Calculations on the (110) facet of Pd<sub>2</sub>AgSb (Fm-3m, cubic) (film thickness 4.6 Å) with AM05 yield a workfunction of 4.3 eV. Calculations on a Ta dopant on a Sc site in Sc<sub>2</sub>TiRh<sub>5</sub>B<sub>2</sub> (P4/mbm, tetragonal) (1 out of 8) with HSE06 yield a N(E) within ~0.4 eV of E<sub>F</sub> of 0.248 states/eV per atom. With rVV10, we obtain for a Gd dopant on a Ta site (site 2 of 2) in 4Hb-tantalum disulfide (x_Gd = 25%) a N(E) within ~0.4 eV of E<sub>F</sub> of 0.635 states/eV per atom, a degree of spin polarisation around E<sub>F</sub> of 12.62 %, a total magnetic moment per cell of 6.308 μ_B and a highest spin moment of any atom of 6.874 μ_B. With r2SCAN, we obtain for the (001) facet of Ba<sub>2</sub>Mg<sub>2</sub>Ga (C2/c, monoclinic) (film thickness 11.2 Å) a workfunction of 2.7 eV. With MACE-MPA-0 (machine-learned potential), we obtain for Ti substituting for La in LaCN2F (Cmcm) (1 in 6) a ΔE<sub>sub</sub> of 4.0 eV. Calculations on a Sr dopant on a Ba site in BaMgAu (P-6m2, hexagonal) (1 out of 8) with r2SCAN yield an a of 4.759 angstrom, a c-axis length of 4.751 angstrom, an average of the 12 shortest interatomic distances from the doping site of 3.581 angstrom and a volumetric strain based on volume per atom of -1.477 %. Calculations on the (100) facet of SrSiAs<sub>2</sub>O<sub>8</sub> (C2/m, monoclinic) (film thickness 3.9 Å) with r2SCAN+D4 yield an electron affinity (EA) of 5.6 eV. Calculations on the (110) surface of ScPtAgZn (F-43m) (4.5 Å film) with PBEsol yield a workfunction of 3.9 eV. With HSE06, we obtain for a neutral Pb vacancy (site 5 of 5) in Pb5SnS5Se (Pm) (24-atom cell, from the pure elements) (remark: doubtful: it includes the strain energy of another functional's geometry) a defect formation energy of 2.3 eV. With r2SCAN, we obtain for a Ni dopant on a Co site in Cr<sub>2</sub>Rh<sub>9</sub>Co (P4/mmm, tetragonal) (1 out of 4) (remark: doubtful) a ΔE<sub>sub</sub> of -0.2 eV. With r2SCAN, we obtain for the (100) facet of ZrCo<sub>4</sub>Ge<sub>6</sub> (I-42m, tetragonal) (film thickness 9.2 Å) a workfunction of 4.5 eV. With HISS, we obtain for NiAu2 (C2/m) a magnetization M of 0.3 Bohr magnetons per atom. Calculations on a sheet of WSTe (R3m) (4 layers) with MGGAC (remark: doubtful) yield an electron affinity (EA) of 3.2 eV. With PBEsol, we obtain for InAlPSb (Pmm2) a theoretical E<sub>LUMO</sub> − E<sub>HOMO</sub> of 0.193 eV. With HSE06, we obtain for Hf<sub>2</sub>TaZr<sub>3</sub>GaBi<sub>2</sub> (Amm2, orthorhombic) (remark: doubtful: it includes the strain energy of another functional's geometry) a mixing energy relative to Hf<sub>3</sub>Zr<sub>3</sub>GaBi<sub>2</sub> and Ta<sub>3</sub>Zr<sub>3</sub>GaBi<sub>2</sub> in the P-62m structure of -9.512 meV per atom. Calculations on a thin (110)-oriented layer of FrTlCl<sub>3</sub> (around 8 angstroms thick, outermost chlorine swapped out for fluorine) with HSEsol yield a theoretical E<sub>g</sub> (direct) of 3.245 eV.